DFT results

formula, symmetry, theory, distance from tantalum to the closest atom in its first coordination shell [angstrom], maximum distance from Ta to its first-shell neighbors [angstrom]
Nb1 O5 Ta1, Pm, GGA-PBEsol, 1.927, 2.160